Calculated properties

r²SCAN ΔSCF predicts that N on O's site next to Sr on Hf's site in monoclinic HfO2 (P21/c) (charge -1, on the O site with 3 Hf at 2.04 to 2.14 Å, atom: N with 1 O at 1.54 Å, 3 Hf at 2.05 to 2.56 Å and 1 Sr at 2.68 Å, part of the defect) (remark: such values missed their lab check) has a core-level N 1s binding-energy shift (relative to N on O's site at charge -1) of 2.65 eV, an initial-state part of the N 1s shift (relative to N on O's site at charge -1) of 2.27 eV and a final-state (screening) part of the N 1s shift (relative to N on O's site at charge -1) of 0.38 eV.